DFT results

r²SCAN run on KGaPo2 (I4/mcm, tetragonal) finished: calculated band gap = 0.60 eV
r²SCAN run on La4IrO7 (C2/m, monoclinic), (20-3)-oriented surface finished: vacuum work function = 3.57 eV
HSE run on Al15WO24 (R32, rhombohedral) finished: calculated band gap = 3.57 eV
r2SCAN+U run on HgMnTe3O12 (R-3) finished: mass density = 6.85 g cm⁻³, energy above the convex hull of competing phases = 182 meV per atom
BEEF-vdW, on RPBE's structures run on TaPt3 (P2_1/m, monoclinic), (001)-oriented surface, slab: large finished: energy of adsorption E_ad of carbon at the BEEF-vdW level = 2.43 eV, energy of adsorption E_ad of oxygen at the BEEF-vdW level = -1.01 eV, E_ads(C) − E_ads(O) (BEEF-vdW) = 3.45 eV
r²SCAN run on Ni3Ga3Bi (P-3m1, trigonal) finished: V/N = 15.7 Å³ per atom
r²SCAN run on L12 GdAl3, (211)-oriented surface finished: vacuum work function = 3.68 eV
HSE run on cadmium silicon diarsenide (CdSiAs2) (Pna2_1, orthorhombic), carriers: holes finished: hole mass m_h along the lowest-mass direction with the HSE06 hybrid functional = 0.16 mₑ, m_h* in the heaviest direction (HSE06) = 0.95 mₑ, assured HSE06 hole DOS effective mass = 0.43 mₑ, HSE06 hole complexity factor = 1.3, assured N_v*K* for holes (HSE06) = 1.3, smallest HSE06 direct gap between the top two valence bands near the band edge = 0.09 eV
r²SCAN run on Zn8FeGa3O9N3 (P1) finished: formation enthalpy = -1.33 eV per atom
r²SCAN run on Na10TaGaP6 (P2_1/c, monoclinic) finished: minimum swap energy ΔE_swap over pairs of unlike atoms = 0.04 eV
r²SCAN run on Pd5Pb3 (P2/c, monoclinic), (010)-oriented surface finished: vacuum work function = 4.23 eV
r²SCAN run on ZnIn5Al3SnN10 (P1, triclinic) finished: K_0 = 161 GPa
r2SCAN+rVV10 run on Mg4Sn2Te3I6 (P-3m1, trigonal) finished: formation enthalpy = -0.92 eV per atom
r²SCAN run on K2Al2Sb2O9 (P-3c1, trigonal) finished: formation enthalpy = -2.10 eV per atom
r2SCAN+rVV10 run on CuCdZnTe3 (C2/m, monoclinic) finished: mass density = 6.17 g cm⁻³, energy above the convex hull of competing phases = 96 meV per atom, E_coh = 2.72 eV per atom, N(E_F) = 0.38 per eV per atom
r2SCAN+U+rVV10 run on Cu4WO5 (I4, tetragonal) finished: K_0 = 157 GPa
r2SCAN+rVV10 run on skutterudite Sn3Ir2Te3 finished: V/N = 25.7 Å³ per atom
learned potential, on a structure that it relaxed and DFT didn't run on Ru2ZnAl2 (I4mm, tetragonal), (001)-oriented surface finished: CO adsorption energy from a machine learning potential (structure relaxed with that potential, not DFT) = -1.00 eV
r²SCAN run on Dy2Mn2O7 (Fd-3m) finished: K_0 = 216 GPa
a learned potential, on slabs that it relaxed and DFT didn't run on copper(I) orthovanadate (Cu3VO4) (I-42m, tetragonal) finished: weighted surface energy ⟨γ⟩ from the Wulff construction (slabs optimised with an ML potential, not with DFT) = 0.52 J m-2, area fraction of the dominant facet family in the Wulff shape (MLIP-relaxed slabs, no DFT relaxation) = 74 %, Wulff shape flatness (MLIP-relaxed slabs, no DFT relaxation) = 1.03, Wulff shape elongation (MLIP-relaxed slabs, no DFT relaxation) = 1, ECS sphericity from MLFF-relaxed slabs without DFT relaxation = 0.91
r²SCAN run on Hf5Ge4 (P41212) finished: net spin moment = 0.00 Bohr magnetons per atom
r2SCAN+rVV10 run on ordered AcAs0.5P0.5 (R-3m, rhombohedral) finished: net spin moment = 0.00 Bohr magnetons per atom
HSEsol run on Na2Li2Mg2Sn6B9N9Se16 (P-6m2, hexagonal) finished: calculated band gap = 1.26 eV
r²SCAN run on Cu18Au6TlTe (Amm2, orthorhombic) finished: calculated band gap = 0.00 eV